First-principles data

According to r2SCAN, ScNi9Sb2 [P4/mmm, No. 123] has an imaginary part of the interband dielectric function at 3 eV of 11 and an imaginary part of the interband dielectric function at 5 eV of 8.2. At the r2SCAN level, HfTaAl2 [P4/mmm, No. 123] shows an imaginary part of the interband dielectric function at 0.5 eV of 27, an imaginary part of the interband dielectric function at 0.75 eV of 36, an imaginary part of the interband dielectric function at 1 eV of 33, an imaginary part of the interband dielectric function at 1.25 eV of 26, an imaginary part of the interband dielectric function at 1.5 eV of 22 and an imaginary part of the interband dielectric function at 2 eV of 17. According to r2SCAN, V6NiAs [Pm-3, No. 200] has an imaginary part of the interband dielectric function at 3 eV of 19 and an imaginary part of the interband dielectric function at 5 eV of 11. At the r2SCAN level, Mg3Pt2Sn [Pmc21, No. 26] shows an imaginary part of the interband dielectric function at 0.5 eV of 95, an imaginary part of the interband dielectric function at 0.75 eV of 71, an imaginary part of the interband dielectric function at 1 eV of 54, an imaginary part of the interband dielectric function at 1.25 eV of 38, an imaginary part of the interband dielectric function at 1.5 eV of 31 and an imaginary part of the interband dielectric function at 2 eV of 15. At the r2SCAN level, Ba2PdAu2 [C2/m, No. 12] shows an imaginary part of the interband dielectric function at 0.5 eV of 27, an imaginary part of the interband dielectric function at 0.75 eV of 25, an imaginary part of the interband dielectric function at 1 eV of 19, an imaginary part of the interband dielectric function at 1.25 eV of 12, an imaginary part of the interband dielectric function at 1.5 eV of 12 and an imaginary part of the interband dielectric function at 2 eV of 9.8. At the r2SCAN level, HfZr2N [Immm] shows an imaginary part of the interband dielectric function at 3 eV of 12 and an imaginary part of the interband dielectric function at 5 eV of 6.5. At the r2SCAN level, Nb4GaC2N [P-6m2, No. 187] shows an imaginary part of the interband dielectric function at 3 eV of 17 and an imaginary part of the interband dielectric function at 5 eV of 10. At the r2SCAN level, Sc5As4S [Immm, No. 71] shows an imaginary part of the interband dielectric function at 0.5 eV of 1.9, an imaginary part of the interband dielectric function at 0.75 eV of 1.5, an imaginary part of the interband dielectric function at 1 eV of 3.0, an imaginary part of the interband dielectric function at 1.25 eV of 6.9, an imaginary part of the interband dielectric function at 1.5 eV of 8.5 and an imaginary part of the interband dielectric function at 2 eV of 10. According to r2SCAN, La2ScRh4As3 [P-4m2] has an imaginary part of the interband dielectric function at 0.5 eV of 35, an imaginary part of the interband dielectric function at 0.75 eV of 28, an imaginary part of the interband dielectric function at 1 eV of 29, an imaginary part of the interband dielectric function at 1.25 eV of 20, an imaginary part of the interband dielectric function at 1.5 eV of 16 and an imaginary part of the interband dielectric function at 2 eV of 15. At the r2SCAN level, Y3Ir2AuIn3 [P-62m] shows an imaginary part of the interband dielectric function at 0.5 eV of 42, an imaginary part of the interband dielectric function at 0.75 eV of 27, an imaginary part of the interband dielectric function at 1 eV of 30, an imaginary part of the interband dielectric function at 1.25 eV of 25, an imaginary part of the interband dielectric function at 1.5 eV of 25 and an imaginary part of the interband dielectric function at 2 eV of 17. According to r2SCAN, Nb6Mo5Ga [Immm, No. 71] has an imaginary part of the interband dielectric function at 3 eV of 22 and an imaginary part of the interband dielectric function at 5 eV of 16. At the r2SCAN+rVV10 level, In6GaBi2 [C2/m, No. 12] shows an imaginary part of the interband dielectric function at 0.5 eV of 215, an imaginary part of the interband dielectric function at 0.75 eV of 112, an imaginary part of the interband dielectric function at 1 eV of 68, an imaginary part of the interband dielectric function at 1.25 eV of 53, an imaginary part of the interband dielectric function at 1.5 eV of 45 and an imaginary part of the interband dielectric function at 2 eV of 23. According to r2SCAN, Cu2Au3 [C2/m] has an imaginary part of the interband dielectric function at 0.5 eV of 61, an imaginary part of the interband dielectric function at 0.75 eV of 27, an imaginary part of the interband dielectric function at 1 eV of 11, an imaginary part of the interband dielectric function at 1.25 eV of 5.0, an imaginary part of the interband dielectric function at 1.5 eV of 2.9 and an imaginary part of the interband dielectric function at 2 eV of 7.5. At the r2SCAN level, Ru2Pt [I4/mmm, No. 139] shows an imaginary part of the interband dielectric function at 3 eV of 24 and an imaginary part of the interband dielectric function at 5 eV of 6.2. According to r2SCAN, Hf2TiRh [P4/mmm, No. 123] has an imaginary part of the interband dielectric function at 3 eV of 11 and an imaginary part of the interband dielectric function at 5 eV of 12. According to r2SCAN, CeOs2 [Fd-3m, No. 227] has an imaginary part of the interband dielectric function at 3 eV of 23 and an imaginary part of the interband dielectric function at 5 eV of 11.